Crystal & Symmetry & System & Functional & Remark & Valence band maximum below the vacuum level [eV] \\
\hline
PbF3 & - & thin (001)-oriented layer, about 9 Å thick & r2SCAN meta-GGA & - & 8.56 \\
Sc2In3N5 & R3m & (11-20) face, 7.0 Å film & HSE06 hybrid DFT & - & 5.04 \\
β-RbCuC2 & - & (110) face, 12.6 Å film & r2SCAN meta-GGA & - & 4.47 \\
HfZrSSe3 & Cm & sheet, 3 layers & r2SCAN+D3(BJ) & doubtful & 6.04 \\
Ba2AuP & R-3m & (11-20) face, 9.3 Å film & HSE06 hybrid DFT & - & 3.44 \\
RbSrSb & P4/nmm & (100) face, 14.0 Å film & DFT-LDA & - & 3.45 \\
SnBiSbTe4 & - & sheet & r2SCAN+D3(BJ)-ATM & - & 5.09 \\
α-PbCl2-type manganese(II) fluoride & - & (001) face, 10.3 Å film & DFT-LDA & not the ground state; doubtful: the cells may differ in a second way, such as a distortion that only some of them made, so their differences needn't come from the stated change & 5.64 \\